a ferroelectric Pca2_1 Hf$_{0.5}$Zr$_{0.5}$O$_{2}$(001) film sandwiched between O-terminated IrO$_{2}$(100) electrodes under short-circuit conditions (8 cation planes thick, ordered alloy, rutile IrO2 strained to fit the film, abrupt single-domain model, polarization counted from cubic fluorite, with 1 O added for each outermost cation at its top interface, polarized away from the top interface, at the interface that the polarization points away from) was studied in r2SCAN+rVV10 (remark: not checked against measurements; the film became distorted at an interface; the film reconstructed here), where its areal density of O-O bonds equals 3.8 per nm², its shortest length of O-O bonds equals 1.44 Å and its mean length of O-O bonds equals 1.45 Å.

Within PBEsol, diffusion of Mn along the Cu(111)–α-Al$_{2}$O$_{3}$(0001) coincidence boundary, Al$_{2}$O$_{3}$ being O-terminated (13:4 surface unit cells, twist angle 13.9°, in-plane strain in Al$_{2}$O$_{3}$ of -4.2% and -4.2%) (remark: the same calculation in r2SCAN missed its lab check; an idealized interface; metastable, as the host can rebuild around the defect) is found to have a Q = E$_{f}$ + E$_{m}$ along [-101] (E$_{f}$ = 0 if no defect must form) of 1.18 eV, a Q = E$_{f}$ + E$_{m}$ along [1-21] (E$_{f}$ = 0 if no defect must form) of 1.18 eV, a change in diffusion activation energy from bulk to boundary (direction of lowest activation energy) of -0.85 eV and an effective boundary activation energy with segregation, Q$_{gb}$ + E$_{seg}$, minus the bulk activation energy (lowest-Q direction) of -3.18 eV.

decomposition of adsorbed CNH$_{2}$ to adsorbed NH$_{2}$ and adsorbed atomic carbon on Al/Ru-terminated RuAl(110) was studied in RPBE//rev-vdW-DF2, where its energy barrier for the surface reaction from the adsorbed initial state equals 1.36 eV.

Within RPBE ΔSCF on r2SCAN+rVV10 geometries, a C atom (bonded to 3 H and Al) of intact adsorbed AlMe2(OiPr) on clean W(110) (coverage 0.88 × 10¹⁴ cm⁻²) (remark: its lab check passed, but had no case like this; at best metastable, as a reacted form is lower) is found to have a C 1s BE (vs. E$_{F}$, one-point calibration to experiment) of 283.45 eV.

The etch step *Al + *OH + HI(g) → *Al-I + H2O(g) (HI turning OH into H2O) on amorphous Al$_{2}$O$_{3}$ (7.2 OH/nm²) (1.11 nm² surface cell) was studied in r2SCAN+rVV10 (remark: not checked against measurements; a higher saddle may lie on the way; a lower path may exist; one patch of a glass that a learned potential made; other bonds change too; the saddle covers only a later part of the step; the saddle covers only part of the step; the surface is metastable, as it has a lower form), where its reverse activation energy from the adsorbed products equals 0.03 eV.

Within HISS, Al on Ti's site in anatase TiO2 in I41/amd (net spin 1 μB at charge 0 and 0 μB at charge -1) (remark: the same atoms are lower as another defect; the carrier changes its orbital on the way; the host also self-traps holes; such barriers missed their lab check, and real ones can be far lower) is found to have a Marcus barrier for valence-band hole capture by the -1 charge state of 0.01 eV.

an isolated hydrogen atom adsorbed on pristine monoclinic ZrO$_{2}$(-111) was studied in HSE06//r2SCAN+rVV10 (remark: the same calculation in r2SCAN+rVV10 missed its lab check on barriers; it may desorb before it hops; the saddle lies beneath the surface), where its second-lowest directional hopping barrier for surface diffusion equals 1.968 eV.

a free-standing (001) film of 6 cation layers cut from monoclinic (P21/c) ZrO2 (2×1 cell, bare, doped with 2 Lu for Zr and 1 O vacancy per 54 Å² cell, dopants in the second cation layer) was studied in r2SCAN+rVV10 (remark: not checked against measurements; includes a move of the O vacancy to the surface), where its average effective coordination number of Lu equals 6.4, its mean Lu–ligand bond length equals 2.224 angstrom, its average q$_{Bader}$(Lu) equals 2.12 e, its minimum distance between lutetium atoms equals 5.06 angstrom, its shortest Lu–vacancy distance d(Lu–V_O) equals 4.17 angstrom and its mean per-bond change in bond vector at large distances from the dopants equals 0.02 angstrom.